Calculated properties

orthorhombic Sc<sub>4</sub>MgIn<sub>3</sub> (space group Pmma), (221)-oriented surface by DFT-r2SCAN → surface energy σ 1.13 J/m²
thortveitite-type In2Ge2O7 (space group C2/m), no spin by DFT-r2SCAN → density 5.65 g/cc, energy of cohesion 4.75 eV atom⁻¹
orthorhombic AgZnGaTe<sub>3</sub> (space group C222<sub>1</sub>), temperature: 300, grain: 20 by Boltzmann equation in r²SCAN+rVV10 → average κ<sub>L</sub> at 300 K (BTE, r2SCAN) 2.62 W/(m·K), lowest directional κ<sub>L</sub> at 300 K (r2SCAN, phonon BTE) 2.16 W/(m·K), lattice thermal conductivity anisotropy ratio κ<sub>max</sub>/κ<sub>min</sub> at 300 K (BTE, r2SCAN) 1.33, mean fractional phonon linewidth at T = 300 K from r²SCAN Boltzmann transport calculations 2.19 %, relative coherence contribution to the lattice thermal conductivity at 300 K (BTE, r2SCAN) 4.63 %, mean phonon thermal conductivity κ<sub>ph</sub> at 300 K and 20 nm grain size calculated using r2SCAN with van der Waals corrections 0.936 W/(m·K)
tetragonal Hf<sub>2</sub>Si (space group I4/mcm) by DFT-r2SCAN → bulk modulus B<sub>0</sub> 148 GPa
Ag3SbS4 (space group Pmn21) by DFT-r2SCAN → modulus of rigidity (G) 12 GPa, Young's modulus 33 GPa
orthorhombic CaSn<sub>4</sub>Te<sub>5</sub> (space group Immm) by r²SCAN+rVV10 → bulk modulus B<sub>0</sub> 46 GPa
NaGdTi2O6 (space group Pmn21) by r²SCAN+U → V/N 11.1 Å³/atom
monoclinic Fe<sub>5</sub>Co<sub>4</sub>Ge (space group C2/m) by DFT-r2SCAN → maximum local magnetic moment 3.04 Bohr magnetons, spontaneous magnetization 2.08 T, Fermi-level spin polarization magnitude 4 %, E(lowest non-FM order) − E(FM) 142 meV per magnetic atom
diamond cubic Si by a photodiode's simulation (drift-diffusion, with HSE06's gap and carriers and r²SCAN's spectrum) → bandwidth-efficiency product 0.00 GHz
tetragonal Co<sub>4</sub>Ru<sub>3</sub> (space group I4/mmm), (105)-oriented surface by DFT-r2SCAN → surface energy σ 2.38 J/m²
monoclinic ScHf<sub>3</sub>Si<sub>4</sub> (space group Pm) by r²SCAN, with independent particles → film k at 248 nm 2.45, film n at 248 nm 2.40
orthorhombic Mn<sub>5</sub>Co<sub>6</sub>As (space group Cmmm) by DFT-r2SCAN → maximum local magnetic moment 3.19 Bohr magnetons, spontaneous magnetization 1.85 T, Fermi-level spin polarization magnitude 100 %, E(lowest non-FM order) − E(FM) 67 meV per magnetic atom